Simulation summary

4H-carborundum in P63mc, Zn_Si defect (site 2 of 2), 1 in every 16 substituted by PBEsol+SOC (remark: doubtful: the moment doesn't fit the electron count, so bands are partly filled on this k-mesh) => net magnetic moment of the simulation cell (spin only) 0.533 μB, largest local spin magnetic moment μ_spin 0.052 μB, maximum absolute site-resolved orbital moment m_orb 0.001 μB
dimagnesium silicate (Mg2SiO4) in Fd-3m, Ir_Si defect, 1 in every 4 substituted by DFT-LDA => net magnetic moment of the simulation cell (spin only) 1 μB, largest local spin magnetic moment μ_spin 0.605 μB
cubic cesium cadmium trichloride in Pm-3m, neutral V_Cd defect, periodic cell with 40 atoms by GGA-PBEsol (remark: doubtful: the moment doesn't fit the electron count, so bands are partly filled on this k-mesh) => net magnetic moment of the simulation cell (spin only) 0.739 μB, largest local spin magnetic moment μ_spin 0.052 μB
FrKCl2 in R-3m, neutral Li interstitial, 28-atom cell by GGA-PBEsol (remark: doubtful: the moment doesn't fit the electron count, so bands are partly filled on this k-mesh) => net magnetic moment of the simulation cell (spin only) 0.750 μB, largest local spin magnetic moment μ_spin 0.056 μB
K2Li2ThS4 in C2/m, P_S defect (next to 1 Li), 1 in every 16 substituted by r²SCAN+rVV10 => net magnetic moment of the simulation cell (spin only) 1 μB, largest local spin magnetic moment μ_spin 0.496 μB
Ni in Fm-3m, Sb substituting for Ni, 1 in 27 by DFT-LDA (remark: doubtful) => net magnetic moment of the simulation cell (spin only) 13.12 μB
B2 cobalt monoaluminide in Pm-3m, Hf_Al defect, 12.5% Hf-doped by r²SCAN (remark: doubtful) => net magnetic moment of the simulation cell (spin only) 1.925 μB
silver hexafluorotitanate (Ag2TiF6) in P-31m, Mn_Ag defect, 1 in every 6 substituted by mTASK => net magnetic moment of the simulation cell (spin only) 6 μB, largest local spin magnetic moment μ_spin 4.747 μB
LuWO4Cl in P-1, neutral V_Lu defect, periodic cell with 42 atoms by DFT-LDA => net magnetic moment of the simulation cell (spin only) 1 μB, largest local spin magnetic moment μ_spin 0.339 μB
Ge3Si3N8 in P3, neutral V_N defect (site 6 of 8), periodic cell with 28 atoms by LAK => net magnetic moment of the simulation cell (spin only) 1 μB, largest local spin magnetic moment μ_spin 0.119 μB
Hf3V2Se10 in P-1, S_Se defect (site 4 of 5), 1 in every 20 substituted by HSE (remark: doubtful: the cells may differ in a second way, such as a distortion that only some of them made, so their differences needn't come from the stated change) => net magnetic moment of the simulation cell (spin only) 5.209 μB, largest local spin magnetic moment μ_spin 1.696 μB
ilmenite-type sodium manganese trichloride, neutral V_Na defect, periodic cell with 30 atoms by GGA-PBEsol => net magnetic moment of the simulation cell (spin only) 29 μB, largest local spin magnetic moment μ_spin 4.274 μB
HCrO2 in Cc, neutral O_i defect, periodic cell with 32 atoms by vdW-DF-C09 => net magnetic moment of the simulation cell (spin only) 0.000 μB, largest local spin magnetic moment μ_spin 2.711 μB
NaLiBa2H6 in P4/mmm, neutral Ba_Li defect, periodic cell with 40 atoms by r²SCAN => net magnetic moment of the simulation cell (spin only) 1 μB, largest local spin magnetic moment μ_spin 0.064 μB
RuIrCo in I4mm, neutral Ru_Ir defect, periodic cell with 27 atoms by GGA-PBEsol (remark: doubtful) => net magnetic moment of the simulation cell (spin only) 9.982 μB, largest local spin magnetic moment μ_spin 1.052 μB
GdTlS2 in R-3m, neutral Tl interstitial, 28-atom cell by GGA-PBEsol => net magnetic moment of the simulation cell (spin only) 48 μB, largest local spin magnetic moment μ_spin 6.864 μB
TlCoF6 in R-3, Sc substituting for Co, 1 in 4 by HISS => net magnetic moment of the simulation cell (spin only) 12 μB, largest local spin magnetic moment μ_spin 3.374 μB
zircon-type ScVO4 in I41/amd, Fe substituting for V, 25% Fe by TASK => net magnetic moment of the simulation cell (spin only) 3 μB, largest local spin magnetic moment μ_spin 2.509 μB
Na2CdSnO4 in P2/m, neutral Na_Sn defect, periodic cell with 32 atoms by r²SCAN => net magnetic moment of the simulation cell (spin only) 3 μB, largest local spin magnetic moment μ_spin 0.469 μB
zinc-blende ZnS, Si_S defect, 1 in every 16 substituted by GGA-PBEsol => net magnetic moment of the simulation cell (spin only) 2 μB, largest local spin magnetic moment μ_spin 0.470 μB
LiNbO3-type zinc metatitanate, Mn_Zn defect, 25% Mn-doped by r²SCAN => net magnetic moment of the simulation cell (spin only) 5.001 μB, largest local spin magnetic moment μ_spin 4.433 μB
SrZrGeO5 in C2/c, Bi substituting for Zr, 1 in 4 by DFT-LDA => net magnetic moment of the simulation cell (spin only) 0.995 μB, largest local spin magnetic moment μ_spin 0.180 μB
CuBS2 in I-42d, Re substituting for Cu, 1 in 8 by r²SCAN (remark: doubtful: the moment doesn't fit the electron count, so bands are partly filled on this k-mesh) => net magnetic moment of the simulation cell (spin only) 0.667 μB, largest local spin magnetic moment μ_spin 0.332 μB
HfSiO4 in I41/amd, K substituting for Hf, 1 in 8 by DFT-LDA => net magnetic moment of the simulation cell (spin only) 2.93 μB, largest local spin magnetic moment μ_spin 0.162 μB